First-principles data

an O vacancy with added Cl near the interface of amorphous SiO2 on amorphous InGaZnO4, 0.7 Å into the amorphous InGaZnO4 from interface 2; HSE06 (remark: one site in one model; not checked against measurements); E_bind of Cl (isolated-atom reference, positive = stable against loss of the atom), same charge +1 with and without the atom: 3.12 eV
O vacancy with added Cl near the amorphous HfO2/amorphous In2O3 interface, within non-crystalline In2O3, 0.6 Å from interface no. 1; HSE06 (remark: one site in one model; not checked against measurements); E_bind of Cl (isolated-atom reference, positive = stable against loss of the atom), same charge +1 with and without the atom: 3.23 eV
O vacancy with added Cl near the amorphous Al2O3/amorphous InGaZnO4 interface, within non-crystalline InGaZnO4, 0.7 Å from interface no. 2; HISS (remark: one site in one model; a lower structure may be missing; not checked against measurements); energy required to remove the Cl atom to a free atom, with the Fermi level at the VBM of amorphous InGaZnO4: 0.13 eV; E_bind of Cl (isolated-atom reference, positive = stable against loss of the atom), EF at mid-gap of amorphous InGaZnO4: 1.91 eV; Cl binding energy with EF at the conduction band edge of a-InGaZnO4 (free-atom reference, positive = bound): 3.68 eV
vacant O site with chlorine introduced, located close to where amorphous Al2O3 meets the (001) face of bixbyite In2O3, within non-crystalline Al2O3, 5.2 Å from interface no. 1; HISS (remark: one site in one model; the defect moves or rebonds away from this site; not checked against measurements); E_bind of Cl (isolated-atom reference, positive = stable against loss of the atom), same charge +1 with and without the atom: 3.47 eV; Cl removal energy referenced to the free atom at EF = Ev + Eg of bixbyite In2O3 (positive if bound): 3.47 eV
Ga dangling bond (backed by three N) with added Cl near the interface of Al2SiO5 on GaN(0001), Ga-face GaN(0001)/Al2SiO5, interface no. 1, 0.8 Å on the GaN side; HSE06 (remark: one site in one model; the site was built around H, so may be tight; a lower structure may be missing; includes a wider rearrangement of the stack; not checked against measurements); E_bind of Cl (isolated-atom reference, positive = stable against loss of the atom), same charge +1 with and without the atom: -0.35 eV
regular silicon-silicon bond with extra chlorine close to the interface between SiO2 and Si(001) (model 2), 1.9 Å from interface 1 on the Si side; r2SCAN (remark: one site in one model; a lower state of another sort isn't counted; not checked against measurements); E_bind of Cl (isolated-atom reference, positive = stable against loss of the atom), same charge 0 with and without the atom: 1.46 eV
As dangling bond (backed by one As, one Ga and one In) with added Cl near the interface of Al2O3 on As-terminated In0.5Ga0.5As(001), d = 0.9 Å into In0.5Ga0.5As, interface 1: upper As-term. In0.5Ga0.5As(001)/Al2O3; HSE06 (remark: one site in one model; the carrier is trapped on other atoms nearby; the site was built around H, so may be tight; a lower structure may be missing; the passivant doesn't stay bonded at the defect; the defect moves or rebonds away from this site; not checked against measurements); binding energy with respect to free atomic chlorine (positive if favorable) for a Fermi level at the In0.5Ga0.5As valence band edge: 2.81 eV
Si dangling bond with two Si back bonds and one O back bond near the Si(001)/Al2O3 interface after Cl addition, interface 2 (lower Si(001) face in contact with Al2O3), 0.6 Å into the Si; HSE06 (remark: one site in one model; the site was built around H, so may be tight; a lower structure may be missing; not checked against measurements); E_bind of Cl (isolated-atom reference, positive = stable against loss of the atom), same charge 0 with and without the atom: 4.12 eV; BE relative to gas-phase atomic Cl (EF − EV = 0 in Si, positive = favorable binding): 3.82 eV; dissociation energy to release a free Cl atom with the Fermi level at midgap of Si (positive if bound): 4.07 eV; chlorine binding energy referenced to the free atom for a Fermi level at the silicon conduction band edge (positive when bound): 3.50 eV